Calculated properties

## gaseous Sb(CF3), name: (trifluoromethyl)antimony
G0W0@ωB97X-D3(BJ)//ωB97X-D3(BJ) results
remark: not checked against measurements
BE of occupied level 13 (levels counted from the highest, degeneracies grouped): 37.8 eV
BE of occupied level 14 (levels counted from the highest, degeneracies grouped): 40.4 eV

## SnS-type monolayer of Pb2SSe (Pb and S above, Pb and Se below), structure relaxed starting from a polar configuration
GGA-PBEsol results
remark: not checked against measurements; it has no polar well
armchair lattice parameter aac: 4.254 Å
zigzag lattice parameter azz: 4.254 Å
distance between the top and bottom atomic planes: 2.78 Å
polar metal displacement (armchair direction): 0.004 Å
electrostatic potential jump across the slab, top minus bottom vacuum: 0.090 V

## α-quartz GeO2 in P3121, vacancy of Ge, net spin 0 μB at charge 0 and 1 μB at charge -1, in a metastable form at charge 0
r2SCAN meta-GGA results
remark: a lower electronic state was found; it has rearranged away from the named sites; one charge is never the lowest (negative U); one vibration describes it poorly; from an extrapolated curve; such barriers missed their lab check, and real ones can be far lower
classical electron capture barrier at charge 0 from the configuration coordinate diagram: 1.17 eV
nonradiative electron capture barrier in the Marcus approximation, charge state 0 before capture: 0.17 eV
activation barrier for capture of a hole at charge -1, Marcus model: 0.02 eV

## aqueous cleavage of the Si-Si bond of SiH(OSiH3)(SiH3)-SiH3 (a cluster model of silicon's native oxide) by water (helped by H3PO4), plus 3 explicit H2O, etchant conc. 1 M, proceeding associatively
ωB97M-V/SMD//B3LYP-D4 results
remark: this method missed its lab check
ΔE_elec of the reactant complex vs. separated reactants: -37.3 kJ mol⁻¹
ΔE_elec of TS1 (Si–O formation, H transfer) vs. separated reactants: 52.0 kJ mol⁻¹
electronic energy of adduct IM1 with respect to the separated reactants: 35.7 kJ mol⁻¹
ΔEel(TS2, Si–Si cleavage) vs. separated reactants: 58.8 kJ mol⁻¹
relative electronic energy of the second intermediate (bond cleaved, new group at the center, separated reactants set to zero): 48.9 kJ mol⁻¹
relative electronic energy of TS3 (transfer of 2 H, separated reactants = 0): 59.2 kJ mol⁻¹

## (0001)-oriented beta-Si3N4 with surface concentrations of 6.0 NH2/nm2 and 6.0 NH/nm2, reaction N-SiBr3* + NH3 → N-SiBr2(NH2)* + HBr (co-reactant's ligand exchange; following N-H* + SiBr4 → N-SiBr3* + HBr; the grafted Si is bonded to one NH of the surface), in-plane supercell area of 1.50 nm²
transition-state theory on r2SCAN+rVV10 results
remark: this method missed its lab check on barriers; the products lie above the transition state
common logarithm of the rate coefficient in s⁻¹ for reaction from the adsorbed state at T = 300 °C: 9.0
common logarithm of the rate coefficient in s⁻¹ for reaction from the adsorbed state at T = 400 °C: 9.8

## Ir in Fm-3m, solute Mo on the (111) surface, unreconstructed, with the B step (close-packed, with a triangular microfacet), on the vicinal (332) surface with terraces 12.5 Å wide, one Mo per 8.1 Å of step, with Mo in place of a step-edge Ir atom
GGA-PBEsol results
Δz above the unrelaxed step-edge atoms: -0.10 Å
in-plane offset Δx from the unrelaxed step edge in the step-down direction: -0.15 Å
minimum Mo-Ir distance: 2.53 Å

## bare rutile-phase SnO2(110) slab, reaction Sn(SCH3)* + CH3SH(g) → Sn(SCH3)2* + H* (on O) at a top Sn atom (originally bonded to 5 O), surface area of 1.29 nm² per cell
HSE06-D3(BJ)//r2SCAN+rVV10 results
remark: not checked against measurements; a state may be metastable; sensitive to the slab's thickness
reaction energy of the ligand uptake step: -0.53 eV

## CoSi in P2_13, #198, freestanding 1.75 nm thick membrane with (100) surface orientation, made, 32 atomic layers, Co/Si termination on both surfaces, each cut 0.87 Å above the next Co/Si layer, ordered O adlayer on the top surface at 5.2 atoms/nm², T = 300 K, transport along the lower-conductance in-plane <100> direction
PBEsol on rescaled r2SCAN geometries results
remark: not checked against measurements
conductance per unit width in the ballistic limit: 4.76 G₀/nm
conductance per unit cross-section in the ballistic limit: 0.210 ×10¹⁵ S/m²
per-area ballistic conductance ratio (G/A)/(G/A)_bulk: 2.78
conductivity ratio σ/σ_bulk assuming equal, constant relaxation times: 2.08
ratio of majority-spin to total ballistic conductance: 48 %

## oxygen vacancy near the HfO2/GaN(0001) interface, interface 1, GaN (0001) (Ga face)/amorphous HfO2, d = 3.7 Å into the HfO2, site bonded to 3 Hf atoms
HSE06 hybrid DFT results
remark: one site in one model; one charge is only metastable; the glass itself may hold the carrier; not converged with the cell's size; this method missed its lab check
(+1/0) charge transition level above the VBM of GaN: 4.07 eV
depth of the (+1/0) level below the GaN conduction band minimum: -0.86 eV
+1/0 CTL referenced to the VBM of amorphous HfO2: 4.94 eV
(+1/0) charge transition level below the CBM of amorphous HfO2: 0.62 eV

## HfAl2O5 (amorphous), one Ar atom
transition-state theory on PBE0-D3(BJ) on r2SCAN+rVV10 geometries results
remark: not checked against measurements; a learned potential made the glass; uncertain by an order of magnitude or more; a real film may be far more permeable; in some cells the top is approximate, as no saddle converged, or one of the path's saddles is unconfirmed, so the barrier may be too low, or a lower path may be missing
log10 of the permeability coefficient in mol/(m·s·Pa) at infinite dilution and 25 °C, median over 5 simulation cells: -102.0
log10 of the permeability coefficient in mol/(m·s·Pa) at infinite dilution and 200 °C, median over 5 simulation cells: -69.6
log10 of the permeability coefficient in mol/(m·s·Pa) at infinite dilution and 400 °C, median over 5 simulation cells: -53.2

## amorphous In-Ga-Zn oxide (In:Ga:Zn = 2:1:3), O atom (bonded to 2 In and 2 Zn; 2.46 Å from the defect) at an O vacancy (charge +2; the missing O was bonded to 3 In and 1 Zn; nearest metals In at 2.1 Å, In at 2.4 Å, In at 2.7 Å, Zn at 2.8 Å and Zn at 3.4 Å)
LAK on r2SCAN geometries results
remark: such values missed their lab check; a learned potential made the glass; includes a lasting rearrangement of the glass
C_Q(¹⁷O): 3.27 MHz

## clean α-Al2O3(1-102), Si atom (bonded to 3 C and Cl) of intact adsorbed SiMe3Cl, adsorbed at an areal density of 0.82/nm²
r2SCAN ΔSCF on r2SCAN+rVV10 geometries results
remark: its lab check passed, but had no case like this; at best metastable, as a reacted form is lower
Si 2p3/2 binding energy (referenced to the vacuum level of the adsorbate-free surface, calibrated to one measured line): 106.94 eV

## AlN(0001) with every outermost Al singly capped (NH2:NH3 = 3:1), after adsorptive uptake of 8.0 HCl nm⁻², surface area of 1.00 nm² per cell
r2SCAN+rVV10 results
remark: the polar slab has an unscreened field
vacuum-level shift ΔE_vac from the unmodified surface, with the slab-interior potential as reference: 1.67 eV

## gas-phase Ir(hfac)(CO) + HI oxidative addition yielding IrH(hfac)I(CO), hfac: hexafluoroacetylacetonate
ωB97X-D3(BJ) results
charge on the iridium centre in the product by Hirshfeld partitioning: 0.24 e

## 4H-SiC, B_C–Ge_Si center, 4H polytype, charge 0, spin 1/2, on the hexagonal site of Si and the quasi-cubic site of C, about C1 symmetry, nucleus: Si with 3 C at 1.87 to 1.90 Å and 1 B at 1.98 Å, 1.98 Å from the atom with the most spin
r2SCAN on HSE06 geometries results
remark: the isotropic part lacks core polarization
A_iso(²⁹Si): -22.6 MHz
A_dip(²⁹Si) (A∥ = A_iso + 2A_dip): -16.6 MHz

## bixbyite In2O3 in Ia-3, #206, Os_In center, charge +1, spin 1, on the In site with 6 O at a mean 2.18 Å, about Ci symmetry, nucleus: In with 6 O at 2.11 to 2.22 Å, 3.83 Å from the atom with the most spin, mean of 2 alike
DD-PBE0 on HSE06 geometries results
remark: rough, as it's sensitive to the k-mesh; the isotropic part lacks core polarization
A_iso(¹¹⁵In): 26.5 MHz
¹¹⁵In dipolar hyperfine coupling T (A∥ = A_iso + 2T): 1.33 MHz

## cubic Y2O3 in Ia-3, #206, N_O–H_i center, charge +1, spin 1/2, about C1 symmetry, nucleus: O with 4 Y at 2.17 to 2.35 Å, 4.6 Å from the atom with the most spin
PBEsol on HSE06 geometries results
remark: this charge is never the stable one
¹⁷O Fermi contact term: -1.58 MHz
¹⁷O dipolar hyperfine coupling T (A∥ = a_iso + 2T): -3.56 MHz
¹⁷O quadrupolar coupling constant CQ: -0.70 MHz
local spin population from Voronoi analysis: 0.023 electrons

## baddeleyite (ZrO2), Ga_Zr–N_O center, charge +3, at a 3-fold site of O, C1 symmetry, local vibrational mode: the 2nd highest of 2, mainly a stretch of O-N
r2SCAN meta-GGA results
remark: its lab check passed, but had no case like this
vibrational frequency in the harmonic approximation: 992 cm^-1
harmonic LVM frequency (defect nitrogen as ¹⁵N instead of ¹⁴N): 971 cm^-1
harmonic vibrational frequency with ¹⁸O substituted for ¹⁶O at an O site 1.36 Å from the defect N atom: 975 cm^-1

## an extra Sn atom in amorphous Ta3N5, charge +2, Fermi level at mid-gap, mean over cells' lowest sites
PBEsol on r2SCAN geometries results
remark: not checked against measurements; a learned potential made the glass
solution energy relative to bulk Sn: -1.05 eV
dissolution energy with respect to a free Sn atom: -4.62 eV

## rhombohedral LaAlO3 in R-3c, #167, Fe_Al center
HSE06 hybrid DFT results
remark: may be too deep; less sure for a partly filled d or f shell; r2SCAN misplaces the host's 4f levels; the host's gap may be too narrow; this method missed its lab check
acceptor ionization energy (0/-1): 3.68 eV
(0/-1) defect level below the bottom of the conduction band: 1.80 eV

## initially bare Cu(111), then modified (added H: 4.6 per nm²), recoil ejection of CuH from the surface, kick along the outward normal to the group CuH as a whole with ligands that it shared with its neighbours, which has 9 Cu-Cu, 1 Cu-H and 2 H-Cu bonds to the surface and whose Cu lies 0.91 Å below the highest atom, 0.66 nm² cell at 0 K
r2SCAN+rVV10 on r2SCAN geometries results
remark: the same calculation in r2SCAN missed its lab check on differences between elements' cohesive energies
unrelaxed removal energy of neutral CuH (all atoms fixed): 5.31 eV

## MeOH adsorbed on GaAs(110), with one OH on each top Ga and one H on each top As, non-dissociative adsorption, θ = 0.74 nm⁻²
r2SCAN+rVV10 results
remark: not checked against measurements; the surface is metastable, as it has a lower form
E_ads (negative for stable adsorption): -0.77 eV

## Ru(0001), with a quarter layer of O in hcp hollows (2×2), recoil ejection of Ru from the surface, Ru kicked along the outward surface normal, bonded to the surface by 10 Ru-Ru and 1 Ru-O bonds, 1.14 Å beneath the topmost atom, 1.01 nm² supercell, T = 0 K
r2SCAN molecular dynamics results
remark: not checked against measurements
residual outward Ek of escaped Ru (est., E_recoil = 9.66 eV): 0.47 eV
residual outward Ek of escaped Ru (est., E_recoil = 12.31 eV): 3.20 eV

## InGaZnO4 (R3m) doped with lutetium to 7.7×10²⁰ atoms/cm³ (6.25% of the gallium sites), gallium and zinc occupying different crystal layers, neutral dopant superlattice, r2SCAN cell parameters of the undoped host, SOC excluded
r2SCAN meta-GGA results
remark: not checked against measurements
dopant scattering strength for electrons 1.09 eV from the band edge at scattering vector 0.60 Å⁻¹, as rms matrix element times cell volume: 41 eV Å³

## Si(100)-(2×1) surface with all dimers doubly occupied by Cl (one per dimer atom), one impact of a neutral 50 eV Xe atom, impinging along the normal, aimed 0.1 Å from the highest Si, with the line 0.75 Å from an Cl atom 1.9 Å over the top and 0.10 Å from an Si atom in the top level, surface at 0 K, at maximum projectile force
RPBE on r2SCAN geometries results
remark: not checked against measurements; one trajectory, not a mean
E_pot − E_pot(slab at rest, projectile at ∞): 11.53 eV

## Pb_Te point defect in suspended monolayer 2H-MoTe2
HSE06 hybrid DFT results
remark: not checked against measurements
formation energy when neutral, from fcc Pb and solid Te: 2.06 eV

## ScAl in Pm-3m, #221, freestanding NW (wire axis ∥ [100], D = 1.32 nm), 24-atom Al12Sc12 repeat unit
r2SCAN meta-GGA results
fractional coordination loss 1 − ⟨Z⟩/Z_bulk of the ideal cut (neighbors within 3.51 Å): 22 %
ratio of undercoordinated to total atoms Nuc/N_tot for the ideal bulk truncation: 67 %

## bare CoSi2(111), ending in a Si-Co-Si trilayer, ordered monolayer of the carboxylic acid C5H10O2 (R-COOH → RCOO* + ½ H2, R = butyl), surface density 3.28 molecules per nm², 2 in each cell
rev-vdW-DF2 results
remark: this kind of calculation missed its lab check; such tilts were far too large
average tail tilt angle from the surface normal: 64.5 °

## gaseous Mo(CO)5(thf)⁻, doublet, in loosely held pieces, anion of: pentacarbonyl(tetrahydrofuran)molybdenum
ωB97X-D3(BJ) results
shortest Mo–C distance: 1.939 Å

## Hf2Si2O5N2 (amorphous), reaction Si-N + H2 → Si-H + H-N of one molecule with one Si-N bond, at one 1.78 Å bond picked for a low product, with the attacked Si bonded to 3 O and 1 N, and the leaving N to 3 Si at angles of 116° and 120° to the bond, before the molecule comes
r2SCAN+rVV10 results
remark: a learned potential made the glass
net atomic charge on the attacked Si (Bader): 3.21 e
QTAIM charge of the leaving N atom: -2.30 e

## reaction GeH3-H + OH⁻ in water with N(CH3)4⁺, breaking the Ge-H bond, associative reaction path, 1 M etchant as a preformed complex, 3 added explicit waters
r2SCAN-D4/SMD//B3LYP-D4 results
remark: this method missed its lab check; rough, as its top isn't a saddle; ωB97M-V's barriers for Ge and SiGe are far above those from measured etch rates
Gibbs free energy barrier at 25 °C (largest rise from the reactants or any preceding minimum): 114.7 kJ mol⁻¹
log10 of the Eyring rate constant per bond (s⁻¹) at 25 °C and 1 M preassociated etchant: -7.3

## a-InGaZnO (In:Ga:Zn = 2:1:2), Zn atom (bonded to 4 O; 2.36 Å from the defect) at interstitial H (charge -1; as a hydroxyl; nearest metals Zn at 2.4 Å, In at 2.5 Å, Zn at 2.6 Å, Zn at 3.0 Å and In at 3.0 Å)
HSE06 on r2SCAN geometries results
remark: such values missed their lab check; a learned potential made the glass; it may ionize in a larger cell; metals trap two of the electrons, and in HSE06 such forms are almost never as stable as charge +1; includes a lasting rearrangement of the glass; the sign means little, as η is near 1
⁶⁷Zn quadrupolar coupling constant C_Q: -11.6 MHz